Computed values

phonons alone in r²SCAN, at 300 K run on K3O (R-3c), spin-orbit: if heavy finished: phonon contribution to the electrical resistivity at room temperature at the r2SCAN level, with any spin-orbit coupling (SOC) correction included = 32.95 micro-ohm cm, electronic mean free path ℓ at room temperature from r²SCAN, with any spin–orbit coupling correction included = 16.4 nm
phonons alone in r²SCAN, at 300 K run on chromium diboride (P63/mmc), spin-orbit: if heavy finished: phonon contribution to the electrical resistivity at room temperature at the r2SCAN level, with any spin-orbit coupling (SOC) correction included = 20.23 micro-ohm cm, electronic mean free path ℓ at room temperature from r²SCAN, with any spin–orbit coupling correction included = 17.8 nm
phonons alone in r²SCAN, at 300 K run on LiNiGa (P-3m1), spin-orbit: if heavy finished: phonon contribution to the electrical resistivity at room temperature at the r2SCAN level, with any spin-orbit coupling (SOC) correction included = 9.28 micro-ohm cm, electronic mean free path ℓ at room temperature from r²SCAN, with any spin–orbit coupling correction included = 10.3 nm
phonons alone in r²SCAN, at 300 K run on Y4SiSe3 (Pm-3m), spin-orbit: if heavy finished: phonon contribution to the electrical resistivity at room temperature at the r2SCAN level, with any spin-orbit coupling (SOC) correction included = 25.70 micro-ohm cm, electronic mean free path ℓ at room temperature from r²SCAN, with any spin–orbit coupling correction included = 8.0 nm
phonons alone in r²SCAN, at 300 K run on Na11Ca2Sc2As3 (P-3m1), spin-orbit: if heavy finished: phonon contribution to the electrical resistivity at room temperature at the r2SCAN level, with any spin-orbit coupling (SOC) correction included = 8.62 micro-ohm cm, electronic mean free path ℓ at room temperature from r²SCAN, with any spin–orbit coupling correction included = 25.3 nm
phonons alone in r²SCAN, at 300 K run on Ti2Ag5C (P-3m1), spin-orbit: if heavy finished: phonon contribution to the electrical resistivity at room temperature at the r2SCAN level, with any spin-orbit coupling (SOC) correction included = 16.61 micro-ohm cm, electronic mean free path ℓ at room temperature from r²SCAN, with any spin–orbit coupling correction included = 11.7 nm
phonons alone in r²SCAN, at 300 K run on ScGaSi (Cmcm), spin-orbit: if heavy finished: phonon contribution to the electrical resistivity at room temperature at the r2SCAN level, with any spin-orbit coupling (SOC) correction included = 25.29 micro-ohm cm, electronic mean free path ℓ at room temperature from r²SCAN, with any spin–orbit coupling correction included = 5.2 nm
phonons alone in r²SCAN, at 300 K run on BaB3C12N3H (P-6), spin-orbit: if heavy finished: phonon contribution to the electrical resistivity at room temperature at the r2SCAN level, with any spin-orbit coupling (SOC) correction included = 11.08 micro-ohm cm, electronic mean free path ℓ at room temperature from r²SCAN, with any spin–orbit coupling correction included = 30.2 nm
the Boltzmann equation for a metal (on r²SCAN's electron-phonon coupling, with PBEsol's spin-orbit correction) run on Hf2ZrTaB4 (Pm), spin-orbit: if heavy finished: phonon contribution to the electrical resistivity at room temperature at the r2SCAN level, with any spin-orbit coupling (SOC) correction included = 17.67 micro-ohm cm, electrical resistivity due to phonon scattering at room temperature along the least resistive direction = 9.05 micro-ohm cm, electrical resistivity anisotropy ratio (max/min) = 4.64, electronic mean free path ℓ at room temperature from r²SCAN, with any spin–orbit coupling correction included = 7.3 nm, r2SCAN Drude scattering time τ of electrons at room temperature, including any SOC correction = 12.4 fs, 300 K resistivity of 8-nm-wide square nanowires from r2SCAN, corrected for spin-orbit interaction where applicable = 13.3 micro-ohm cm
phonons alone in r²SCAN, at 300 K run on Ti2Ag5B2 (P-3m1), spin-orbit: if heavy finished: phonon contribution to the electrical resistivity at room temperature at the r2SCAN level, with any spin-orbit coupling (SOC) correction included = 7.00 micro-ohm cm, electronic mean free path ℓ at room temperature from r²SCAN, with any spin–orbit coupling correction included = 24.6 nm
the Boltzmann equation for a metal (on r²SCAN's electron-phonon coupling, with PBEsol's spin-orbit correction) run on Na4Au2O (P4/nmm), spin-orbit: if heavy finished: phonon contribution to the electrical resistivity at room temperature at the r2SCAN level, with any spin-orbit coupling (SOC) correction included = 10.97 micro-ohm cm, lowest principal value of ρe-ph at room temperature from r2SCAN with any correction for spin-orbit interaction = 7.39 micro-ohm cm, resistivity along the most resistive direction divided by that along the least resistive (r²SCAN, any spin-orbit correction included) = 52.74, electronic mean free path ℓ at room temperature from r²SCAN, with any spin–orbit coupling correction included = 21.0 nm, Drude scattering time τ at room temperature = 21.6 fs, 300 K resistivity of 8-nm-wide square nanowires from r2SCAN, corrected for spin-orbit interaction where applicable = 22.0 micro-ohm cm
phonons alone in r²SCAN, at 300 K run on Pd6Ag5Zn (P4/mmm), spin-orbit: if heavy finished: phonon contribution to the electrical resistivity at room temperature at the r2SCAN level, with any spin-orbit coupling (SOC) correction included = 2.36 micro-ohm cm, electronic mean free path ℓ at room temperature from r²SCAN, with any spin–orbit coupling correction included = 50.6 nm